We ran BEEF-vdW on Ni substituting for Si in ScPd5Si (P4/mmm) (1 in 4) (remark: doubtful: it includes the strain energy of another functional's geometry) and found that its substitutional energy is 3.22 eV.

We ran r2SCAN on P on the N site (5-fold site) in CsLi₂H₆N₃ (Cmcm, No. 63) (1 out of 12) and found that its substitutional energy is 0.84 eV.

When Co on the Pd site in Sc₄Pd₂AuIn (R3̄m, No. 166) (1 out of 8) is calculated with PBEsol, the substitutional energy is 1.26 eV.

We ran HSE06+D3(BJ) on Al substituting for Zn (next to 2 Br and 2 Cl) in Zn2Cl3Br (Pmm2) (1 in 8) (remark: doubtful: it includes the strain energy of another functional's geometry) and found that its substitutional energy is 1.65 eV.

We ran LDA on Cr substituting for Cu in CuAuF5 (C2/c) (1 in 4) (remark: doubtful: it includes the strain energy of another functional's geometry) and found that its substitutional energy is -4.62 eV.

When Si on the Al site (site 3 of 6) in RuCu₃Al₆ (P3m1, No. 156) (1 out of 24) is calculated with PBEsol, the substitutional energy is 0.15 eV.

When Ru on the Ti site in Pb₂TiNbO₆ (P4/mmm, No. 123) (1 out of 4) is calculated with r2SCAN, the substitutional energy is 5.22 eV.

When P on the Se site (site 3 of 4) in W₂RuSe₄ (P1̄, No. 2) (1 out of 16) is calculated with r2SCAN+D3(BJ)+SOC (remark: doubtful: it includes the strain energy of another functional's geometry), the substitutional energy is 1.52 eV.

We ran r2SCAN+SOC on Al on the Sn site in MgAg₂Sn (P4/mmm, No. 123) (1 out of 8) (remark: doubtful: it includes the strain energy of another functional's geometry) and found that its substitutional energy is 0.03 eV.

When Se on the Cl site in Ba₂H₂O₂ClI (P3m1, No. 156) (1 out of 4) is calculated with r2SCAN, the substitutional energy is 3.47 eV.

When Na on the Ga site in wolframite-type gallium tantalate (1 out of 4) is calculated with HSE06 (remark: doubtful: it includes the strain energy of another functional's geometry), the substitutional energy is 5.92 eV.

When S on the N site in Al₄NPAs₂ (Pmm2, No. 25) (1 out of 4) is calculated with OFR2 (remark: doubtful: it includes the strain energy of another functional's geometry), the substitutional energy is -0.36 eV.

When Se on the S site (next to 3 Re) in Re₃SnS₄Te₄ (R3m, No. 160) (1 out of 16) is calculated with r2SCAN, the substitutional energy is 0.37 eV.

When Al substituting for Sn (9-fold site) in La10Sn4O3 (I4/mmm) (1 in 8) is calculated with BEEF-vdW (remark: doubtful: it includes the strain energy of another functional's geometry), the substitutional energy is 1.23 eV.

When Pt on the Mn site (4-fold site) in YMn₇O₁₂ (Im3̄, No. 204) (1 out of 14) is calculated with PBEsol (remark: not the ground state), the substitutional energy is 2.47 eV.

We ran SevenNet-l3i5+D3(BJ) (machine-learned potential) on Br substituting for Se in Zn7S4Se3 (R3) (1 in 6) and found that its substitutional energy is -0.01 eV.

We ran PBEsol+D3 on Cl substituting for S in CsSnTe2S (P-1) (1 in 6) (remark: doubtful: it includes the strain energy of another functional's geometry) and found that its substitutional energy is -0.69 eV.

When Cu substituting for Fe in Rb2FeSe2O6 (R-3m) (1 in 4) is calculated with r2SCAN, the substitutional energy is 1.10 eV.

When Sn on the As site in Y₄AsSb₃ (Cmmm, No. 65) (1 out of 4) is calculated with PBEsol, the substitutional energy is 1.85 eV.

When Sc on the Ta site in Cu3Au-type TaIr₃ (1 out of 8) is calculated with HSE06 (remark: doubtful: it includes the strain energy of another functional's geometry), the substitutional energy is -0.07 eV.

When Zr on the Hf site in TlCuHfS₃ (Cmcm, No. 63) (1 out of 6) is calculated with AM05 (remark: doubtful: it includes the strain energy of another functional's geometry), the substitutional energy is -0.08 eV.

When Sn on the In site (site 1 of 3) in In₃Ga₃P₂Sb₄ (Cm, No. 8) (1 out of 9) is calculated with PET-OMAD-S (machine-learned potential), the substitutional energy is 0.06 eV.

We ran SevenNet-0 (machine-learned potential) on Hf on the In site in NaCl-type indium arsenide (1 out of 16) and found that its substitutional energy is -1.99 eV.

When Si on the In site (next to 2 P and 2 Sb) in In₄P₃Sb (Pmm2, No. 25) (1 out of 16) is calculated with MS1 (remark: doubtful: it includes the strain energy of another functional's geometry), the substitutional energy is 1.30 eV.

We ran rVV10 on Hg on the Sb site in Sn₂InSbTe₅ (P2₁, No. 4) (1 out of 4) and found that its substitutional energy is 0.88 eV.

We ran PBEsol on Ge on the Ni site in Ti₂Ni (Fd3̄m, No. 227) (1 out of 8) and found that its substitutional energy is -0.59 eV.

When P on the C site (site 1 of 2) in GeSiC (Cm, No. 8) (1 out of 12) is calculated with SevenNet-0 (machine-learned potential) (remark: doubtful: it relaxed to a cell whose proportions differ from the given one's by over 8%), the substitutional energy is -0.71 eV.

When Ga on the Cd site in Cs₃CdBr₅ (I4/mcm, No. 140) (1 out of 4) is calculated with PBEsol, the substitutional energy is 1.10 eV.

We ran r2SCAN on Zn on the Ga site in Sc₄Rh₂PtGa (R3̄m, No. 166) (1 out of 4) and found that its substitutional energy is 0.40 eV.

We ran r2SCAN+rVV10 on Ag on the In site in chalcopyrite copper indium sulfide (1 out of 8) and found that its substitutional energy is 1.81 eV.

When As on the Se site (site 1 of 3) in TaSn₃S₄Se₄ (Pm, No. 6) (1 out of 8) is calculated with r2SCAN+D3(BJ), the substitutional energy is 1.07 eV.

When Zn on the Pd site (8-fold site) in BaPd₅ (P6/mmm, No. 191) (1 out of 30) is calculated with GAM (remark: doubtful: it includes the strain energy of another functional's geometry), the substitutional energy is -1.01 eV.